{"compound": "surface reaction CH3N(CH3)CH2CH2NCH_ads → CH3N(CH3)CH2CH2N_ads + CH_ads on Ni2Al3(10-11), Al termination", "method": "rev-vdW-DF2", "remark": "this method missed its lab check", "activation barrier from the adsorbed reactant [eV]": 1.30}
{"compound": "reaction Mo(CH2CHCH2)Cp(CO)2* → MoCp(CO)2* + CH2CHCH2* on Mo(321) precovered with 6.6 CO per nm²", "system": "1.67 nm² cell", "method": "rev-vdW-DF2", "remark": "this method missed its lab check on clean surfaces' barriers; an adsorbate's ring lies on the surface, and has nearly left its metal; the barrier may be far too high, as the path may not begin at the reactant's lowest pose; the saddle is mainly another motion than the bond's breaking", "activation barrier from the adsorbed reactant [eV]": 0.66}
{"compound": "reaction Ni(dmap)2* → Ni(dmap)* + dmap* on Ni/Si-terminated NiSi(111) precovered with 3.9 I per nm²", "system": "1.54 nm² cell, dmap: 1-dimethylamino-2-propoxide", "method": "optB88-vdW//rev-vdW-DF2", "remark": "the same calculation in rev-vdW-DF2 missed its lab check on clean surfaces' barriers", "activation barrier from the adsorbed reactant [eV]": 0.39}
{"compound": "the reaction COOH* → CO* + OH* on Al/Ru-terminated RuAl(110)", "method": "RPBE//rev-vdW-DF2", "remark": "the saddle is mainly another motion than the bond's breaking", "activation barrier from the adsorbed reactant [eV]": 0.51}
{"compound": "the reaction Rh(cod)(Cp)* → Rh(Cp)* + cod* on Rh(111) precovered with 7.6 CO per nm²", "system": "1.57 nm² cell, cod: 1,5-cyclooctadiene", "method": "optB88-vdW//rev-vdW-DF2", "remark": "the same calculation in rev-vdW-DF2 missed its lab check on clean surfaces' barriers; the barrier may be too high, as the path starts above the reactants' lowest state; DFT didn't follow the whole path", "activation barrier from the adsorbed reactant [eV]": 2.11}
{"compound": "reaction SiH(CH3)3* → SiH(CH3)2* + CH3* on Ru(0001) precovered with 3.1 Me-amd per nm²", "system": "1.59 nm² cell, Me-amd: N,N'-dimethylacetamidinate", "method": "RPBE//rev-vdW-DF2", "remark": "the barrier may be too high, as the path starts above the reactants' lowest state; the barrier may be too low, as DFT didn't follow the whole path; the reactant is unbound in this method, so this means little", "activation barrier from the adsorbed reactant [eV]": 3.55}
{"compound": "dissociation of adsorbed CF2 into adsorbed CF and F on Ir(100)", "method": "rev-vdW-DF2", "remark": "this method missed its lab check", "activation barrier from the adsorbed reactant [eV]": 0.44}
{"compound": "CH3NH(ads) → CH2NH(ads) + H(ads) on Al/Cu-terminated η2-CuAl(001) in the b < c < a axis setting", "method": "r2SCAN+rVV10//rev-vdW-DF2", "remark": "the same calculation in rev-vdW-DF2 missed its lab check; the saddle is mainly another motion than the bond's breaking", "activation barrier from the adsorbed reactant [eV]": 1.34}
{"compound": "dissociation of adsorbed AlH2I into AlH2* and I* on Al-terminated ZrAl3(110) (D0₂₃ structure)", "method": "optB88-vdW//rev-vdW-DF2", "remark": "the same calculation in rev-vdW-DF2 missed its lab check", "activation barrier from the adsorbed reactant [eV]": 0.15, "energy of the transition state relative to the gas-phase reactant [eV]": -2.11}
{"compound": "reaction Hf(N(CH3)2)3(NH2)(Cp)* → Hf(N(CH3)2)2(NH2)(Cp)* + N(CH3)2* on Hf/N-terminated HfN(100)", "method": "optB88-vdW//rev-vdW-DF2", "remark": "the same calculation in rev-vdW-DF2 missed its lab check", "activation barrier from the adsorbed reactant [eV]": 0.48}
{"compound": "SiH3N(CH3)2* → SiH2N(CH3)2* + H* on CoSi2(111), Si-terminated, 0.7 iPr-DAD nm⁻² precoverage", "system": "1.49 nm² cell, iPr-dad: 1,4-diisopropyl-1,4-diazabutadiene", "method": "optB88-vdW//rev-vdW-DF2", "remark": "the same calculation in rev-vdW-DF2 missed its lab check on clean surfaces' barriers; it may split as it lands; the saddle is mainly another motion than the bond's breaking", "activation barrier from the adsorbed reactant [eV]": 0.54}